Calculations on Co3Si [Pm-3m] with PBEsol yield a volume per atom of 10.1 Å³ per atom.
Calculations on BeMnS2 [I-42d] (P = 4.5 GPa) with r2SCAN (remark: doubtful: two programs disagree under PBEsol) yield an electron band mass of 1.60 m_0.
Calculations on Ga2SeTe2 [Imm2] (under uniaxial strain of +2.25% in the [100] direction) with HSE06 yield a volume per atom of 30.8 Å³ per atom.
With PET-OMAD-S (machine-learned potential), we obtain for InSnSb [R3m] a Voigt–Reuss–Hill shear modulus of 13.62 GPa, a VRH-averaged elastic modulus E of 36.06 GPa, an elastic stiffness c11 of 48.04 GPa, an elastic stiffness c12 of 26.08 GPa, an elastic stiffness c13 of 28.78 GPa and an elastic stiffness c33 of 43.58 GPa.